Computed values

compound & symmetry & theory & barium electric field gradient (V$_{zz}$) [×10²¹ V/m²] & η$_{Q}$(Ba) & Ba quadrupolar coupling magnitude [MHz] & frequency of the uppermost Ba NQR line [MHz] & gallium electric field gradient (V$_{zz}$) [×10²¹ V/m²] & η$_{Q}$(Ga) \\
\hline
Ba2Au3GaSb4 & P-4m2 & r2SCAN+rVV10 & -1.54 & 0.09 & 8.78 & 4.39 & -5.17 & 0.00 \\